Formula  Space group  System  Method  MLIP migration energy for vacancy-mediated Cu diffusion along the most favorable pathway [eV]
Cu2ZnSiS4  Pnma  ion: Cu, by: vacancy, directions: 1  a learned potential (on structures that it relaxed and DFT didn't)  0.92